Simulation summary

Compound & Space group & Case & Theory & Remark & Result \\
\hline
Ti$_{5}$Si$_{3}$ & #193 & Bi-on-Si substitution & PBEsol on r2SCAN geometries & not checked against measurements & solution energy (against bulk Bi and bulk Si) 2.24 eV \\
MoP & #187 & bound O–vacancy pair, with the vacancy on the Mo site,, O coordinated by 2 Mo and 4 P, vacancy formation energy included, O from H$_{2}$O releasing H$_{2}$, removed Mo referenced to elemental Mo & r2SCAN+rVV10 on rescaled r2SCAN geometries & not checked against measurements & solution energy (without zero-point energy) 4.11 eV; solution energy (with zero-point energy from r2SCAN) 3.87 eV \\
La interstitial in a-GeO$_{2}$ & - & charge state +1, E$_{F}$ at midgap, averaged over the lowest-energy site of each cell & DFT-r2SCAN & not checked against measurements; a learned potential made the glass & solution energy (against bulk La) -6.69 eV; solution energy (against a free La atom) -10.62 eV \\
NbSi$_{2}$ & #180 & bound C–vacancy pair, with the vacancy on the Si site,, C coordinated by 3 Si, vacancy formation energy included, referenced to diamond and elemental Si & PBEsol on rescaled r2SCAN geometries & not checked against measurements & solution energy (without zero-point energy) 3.83 eV \\
MoN & #62 & Ge-on-Mo substitution, element-rich limits at μ$_{i}$ = μ$_{i}$(pure element) or where a vacancy formation energy reaches zero, other compounds neglected & DFT-r2SCAN & not checked against measurements; the perfect host can distort, which makes this less sure & solution energy (Mo-rich, Ge from bulk Ge) 3.70 eV; solution energy (N-rich, Ge from bulk Ge) 2.67 eV \\
AuAl$_{2}$ & #225 & Os-on-Au substitution & optB86b-vdW on r2SCAN geometries & not checked against measurements & solution energy (against bulk Os and bulk Au) 0.49 eV \\
Ta$_{5}$N$_{6}$ & #193 & Cd-on-N substitution & PBEsol on r2SCAN geometries & not checked against measurements & solution energy (against bulk Cd and N2) 5.58 eV \\
added iridium atom in densified amorphous SiO$_{2}$ & - & charge state +2, E$_{F}$ at midgap, averaged over the lowest-energy site of each cell & r2SCAN+rVV10 on r2SCAN geometries & not checked against measurements; the glass is a bond-switching model & solution energy (against bulk Ir) 7.09 eV; solution energy (against a free Ir atom) -0.48 eV \\
ZrSi2 & Cmcm & interstitial Os & DFT-r2SCAN & not checked against measurements & solution energy (against bulk Os) -0.45 eV \\
ZrB2 & P6/mmm & Rh on B's site, rich limits set by the pure elements or spontaneous vacancies, ignoring other compounds & RPBE on r2SCAN geometries & not checked against measurements; may not be converged with the cell's size & solution energy (Zr-rich, Rh from bulk Rh) 2.57 eV; solution energy (B-rich, Rh from bulk Rh) 4.07 eV \\
La interstitial in a-TaB$_{2}$ & - & relaxed from the largest voids, site-averaged & RPBE on r2SCAN geometries & not checked against measurements; a learned potential made the glass & solution energy (against bulk La) 2.62 eV \\
ZrN & #225 & Ge-on-N substitution, element-rich limits at μ$_{i}$ = μ$_{i}$(pure element) or where a vacancy formation energy reaches zero, other compounds neglected & DFT-r2SCAN & not checked against measurements & solution energy (Zr-rich, Ge from bulk Ge) 2.55 eV; solution energy (N-rich, Ge from bulk Ge) 4.77 eV \\
Ni$_{3}$Al & #221 & P interstitial, energetically preferred site, P with 6 neighboring Ni, referenced to P2 gas & RPBE on rescaled r2SCAN geometries & not checked against measurements; run without spin, though r2SCAN would give the crystal moments & solution energy (without zero-point energy) -0.43 eV; solution energy (with zero-point energy from r2SCAN) -0.36 eV \\
Mo$_{3}$Si & #223 & Ta-on-Si substitution & PBEsol on r2SCAN geometries & not checked against measurements & solution energy (against bulk Ta and bulk Si) 2.17 eV \\
amorphous ZrSiO4 & - & one Ne atom, at one cell's lowest site, centred 2.55 Å from the nearest atom of the undisturbed glass, closest contact Ne to O 2.64 Å & rev-vdW-DF2 on r2SCAN+rVV10 geometries & not checked against measurements; a learned potential made the glass & solution energy (from the free gas, negative if bound) 0.05 eV \\
an extra Ag atom in hydrogenated amorphous silicon carbonitride (SiCN:H) with 21% H & - & charge 0, mean over cells' lowest sites & DFT-r2SCAN & not checked against measurements; the glass is a bond-switching model; charge or spin leaves the guest in some cells; the guest binds to a flaw of the glass in some cells; the glass settled further in some cells & solution energy (against bulk Ag) 1.41 eV; solution energy (against a free Ag atom) -1.46 eV \\
single Rh interstitial in amorphous SiOₓ, x = 1.5 & - & charge state +1, E$_{F}$ at midgap, averaged over the lowest-energy site of each cell & HSE06 on r2SCAN geometries & not checked against measurements; the glass is a bond-switching model; the glass settled further in some cells & solution energy (against a free Rh atom) -2.94 eV \\
VN & #187 & Y-on-vanadium substitution, element-rich limits at μ$_{i}$ = μ$_{i}$(pure element) or where a vacancy formation energy reaches zero, other compounds neglected & RPBE on r2SCAN geometries & not checked against measurements; a structure wasn't relaxed in its final electronic state & solution energy (V-rich, Y from bulk Y) 3.52 eV; solution energy (N-rich, Y from bulk Y) 1.58 eV \\
TiSi & Pnma & Pt on Si's site, rich limits set by the pure elements or spontaneous vacancies, ignoring other compounds & optB86b-vdW on r2SCAN geometries & not checked against measurements & solution energy (Ti-rich, Pt from bulk Pt) -1.07 eV; solution energy (Si-rich, Pt from bulk Pt) 0.48 eV \\
WN & #221 & bound S–vacancy pair, with the vacancy on the N site,, 4 W and 8 N around S, counting N vacancy formation relative to pure N, S supplied by H$_{2}$S with loss of H$_{2}$ & r2SCAN+rVV10 on rescaled r2SCAN geometries & not checked against measurements & solution energy (without zero-point energy) 2.74 eV; solution energy (with zero-point energy from r2SCAN) 2.68 eV \\
NbAl3 & I4/mmm & Na on Al's site, the lowest of the inequivalent sites, rich limits set by the pure elements or spontaneous vacancies, ignoring other compounds & optB86b-vdW on r2SCAN geometries & not checked against measurements & solution energy (Nb-rich, Na from bulk Na) 1.88 eV; solution energy (Al-rich, Na from bulk Na) 2.44 eV \\
an extra Ir atom in amorphous SrTiO3 & - & charge -1, Fermi level at mid-gap, mean over cells' lowest sites & PBEsol on r2SCAN geometries & not checked against measurements; a learned potential made the glass & solution energy (against bulk Ir) 3.64 eV; solution energy (against a free Ir atom) -4.74 eV \\
TiSi2 & Cmcm & interstitial Ir & DFT-r2SCAN & not checked against measurements & solution energy (against bulk Ir) 0.57 eV \\
TaN & #187 & Mn-on-N substitution, element-rich limits at μ$_{i}$ = μ$_{i}$(pure element) or where a vacancy formation energy reaches zero, other compounds neglected & DFT-r2SCAN & not checked against measurements & solution energy (Ta-rich, Mn from bulk Mn) 5.74 eV; solution energy (N-rich, Mn from bulk Mn) 8.39 eV \\